| crystal | case | functional | remark | core-level Zr 3d5/2 binding energy (from the vacuum level of the adsorbate-free surface, calibrated to one measured line) [eV] |
|---|---|---|---|---|
| OH-terminated m-ZrO2(-111) (4.5 bridging OH nm⁻²) | surface Zr atom (bonded to 6 O, and to Cl of the adsorbate; 1.6 Å below the adsorbate-free surface's top heavy atom) beside the adsorbed product of the step O-HfCl3* + H2O → O-HfCl2(OH)* + HCl (earlier: HfCl4 binds at O-H and loses Cl as HCl), coverage = 0.75/nm2 | HSE06 ΔSCF on r2SCAN+rVV10 geometries | its lab check passed, but had no case like this; its calibration, in a metal, may not carry over; the product may have lower forms; less sure for a transition metal in a compound | 185.95 |